With DFT-LDA, we obtain for a freestanding sheet of SnBiSbTe4 [R3m] (1-layer slab) (remark: doubtful) a conduction band minimum below the vacuum level of 4.53 eV.
With DFT (PBE), we obtain for the (001) surface of rock-salt CsCl [Fm-3m] (13.8 Å film) a conduction band minimum below the vacuum level of 1.05 eV.
With DFT-LDA, we obtain for the (0001) facet of beta-silicon nitride [P6_3/m] (5.8 Å thick) a conduction band minimum below the vacuum level of 4.05 eV. When Si3N4 (amorphous) is measured, the electron affinity is 2 eV.
Calculations on the (10-10) surface of LiIO3 [P63] (9.4 Å film) with DFT (PBEsol) yield a conduction band minimum below the vacuum level of 2.86 eV.
Calculations on the (11-20) facet of CdHgSeTe [R3m] (8.9 Å thick) with HSE06+D3(BJ) yield a conduction band minimum below the vacuum level of 4.18 eV.
Calculations on the (11-20) surface of wurtzite MgO [P63mc] (6.6 Å film) with r2SCAN meta-GGA yield a conduction band minimum below the vacuum level of 2.16 eV. Experiment gives MgO (Fm-3m) an electron affinity of 0.85 eV.
With r2SCAN meta-GGA, we obtain for the (100) facet of tetragonal strontium magnesium tungstate (5.6 Å thick) a conduction band minimum below the vacuum level of 2.06 eV.
Calculations on a freestanding sheet of Ge2Bi2InGaSe8 with r2SCAN meta-GGA (remark: doubtful) yield a conduction band minimum below the vacuum level of 4.97 eV.